Calculated properties

We ran r2SCAN on wurtzite indium antimonide (+2% (0001) biaxial strain, out-of-plane dimension fixed) (remark: doubtful) and found that its strain-induced change in total energy is 8.674 meV atom⁻¹.

We ran PET-OMat-S (machine-learned potential) on CdZn₂S₃ (P3m1, No. 156) (+1.6% (0001) biaxial strain, out-of-plane dimension fixed) and found that its strain-induced change in total energy is 4.855 meV atom⁻¹ and its average in-plane normal stress (+ tensile, − compressive) is 2.118 GPa.